r²SCAN with HSE06 band edges gives a Ru_Y center in cubic yttrium oxide (on the 8a site with 6 O neighbours at a mean 2.28 Å, in the growth that favours it most, with chemical potentials relative to the elements of 0 eV for Ru and -6.74 eV for Y) (remark: the defect may not keep this charge in a larger cell; an unsure finite-size correction; not checked against measurements) a formation energy with Fermi level at valence band top (charge +5) of -3.46 eV and a formation energy with Fermi level at valence band top (charge -5) of 27.27 eV.